Computed values

r2SCAN+U predicts that CuFeO(PO4) (Pnma) has an electron mass (along b) of 20 m_e.

r2SCAN+rVV10 gives C7H15NaO7Te (P21) an electron mass (along b) of 0.94 m_e and an electron mass (along a) of 2.3 m_e.

r2SCAN meta-GGA predicts that Zr2CaSrO6 (Cmmm) has an electron mass (along c) of 0.39 m_e, an electron mass (along b) of 0.69 m_e and an electron mass (along a) of 0.85 m_e.

r2SCAN+rVV10 predicts that C20H24N2 (P-1) has an electron mass (at 9° from [01−1]) of 14 m_e and an electron mass (at 14° from a) of 47 m_e.